Simulation summary

Q: What does vdW-DF2 give for AlHMe2 adsorbed on bare Cu(111) (undissociated, 1.14 molecules/nm²)?
A: The shortest interfacial H-Cu bond, adsorbate H to substrate Cu is 1.66 Å.